Computed values

| crystal | space group | case | method | remark | surface energy [J/m2] | expt. |
|---|---|---|---|---|---|---|
| (110) B1 SrTe surface | - | 14.0 Å film | GGA-PBEsol | - | 0.6 | - |
| (100) Al₃P₂As surface | Imm2 | 7.8 Å film | PET-OMAD-S (machine-learned potential) | - | 0.9 | - |
| (11-20) LuYLa₂O₆ surface | P3m1 | 7.5 Å film | SevenNet-0 (machine-learned potential) | - | 0.9 | - |
| (010) SnHfZn₂O₆ surface | P2₁/c | 10.7 Å film | GGA-PBEsol | - | 1.2 | - |
| (110) TaTiSi₄ surface | F222 | 4.1 Å film | PET-MAD-S 1.6 (machine-learned potential) | - | 2.1 | - |
| (010) wurtzite-derived MgGeN₂ surface | - | 6.7 Å film | GGA-PBE | - | 1.6 | - |
| (001) Cr₂MoSi₆ surface | C222 | 19.3 Å film | PBE+rVV10L | doubtful: it includes the strain energy of another functional's geometry | 2.2 | - |
| rock-salt InSe | Fm-3m | (110) surface, 4.2 Å film | DFT-LDA | doubtful: it includes the strain energy of another functional's geometry | 0.5 | - |
| (11-20) WC-type VN surface | - | 8.1 Å film | DFT-LDA | - | 4.0 | - |
| AuIn4 | Ccce | (110) surface, 5.6 Å film | PET-OMat-S (machine-learned potential) | - | 0.4 | - |
| ZnSnN2 | Pca21 | (100) surface, 14.8 Å film | r²SCAN | doubtful: it includes the strain energy of another functional's geometry | 1.3 | - |
| (10-10) Pb₂SnSi₃Ge₆ surface | P31m | 6.2 Å film | MACE-MPA-0+D3(BJ) (machine-learned potential) | - | 0.6 | - |
| (10-10) wurtzite CdS surface | P6₃mc | 7.1 Å film | DFT-LDA | doubtful: it includes the strain energy of another functional's geometry | 0.5 | - |
| (110) rock-salt LiCl surface | Fm-3m | 3.6 Å film | PBE+D3(BJ) | doubtful: it includes the strain energy of another functional's geometry | 0.4 | - |
| (10-10) TaW₂ surface | P-3m1 | 7.9 Å film | WC | doubtful: it includes the strain energy of another functional's geometry | 3.7 | - |
| (110) MoC surface | F-43m | 14.8 Å film | GGA-PBE | doubtful: it includes the strain energy of another functional's geometry | 1.7 | - |
| (010) orthorhombic WP₂ surface | - | 11.1 Å film | GGA-PBEsol | - | 1.7 | - |
| L10 PtFe | P4/mmm | (110) surface, 9.5 Å film | GGA-PBEsol | - | 2.5 | - |
| (100) PtIrSi₂ surface | Pmn2₁ | 3.5 Å film | GGA-PBEsol | - | 1.7 | - |
| (11-20) Al₂GaN₃ surface | P3m1 | 6.2 Å film | PBE+D3 | doubtful: it includes the strain energy of another functional's geometry | 2.4 | - |
| AlCu | P-6m2 | (11-20) surface, 9.7 Å film | GGA-PBEsol | - | 1.3 | - |
| Ti3NbN4 | I4/mmm | (100) surface, 10.7 Å film | optB88-vdW | doubtful: it includes the strain energy of another functional's geometry | 1.6 | - |
| (010) Li₄SiGeO₆ surface | Cm | 4.7 Å film | MACE-MPA-0 (machine-learned potential) | - | 0.6 | - |
| (10-10) 4H-Ag surface | - | 7.4 Å film | EAM (force field) | - | 0.7 | Ag (Fm-3m): mean surface energy = 1.13 J/m² (solid-vapor) |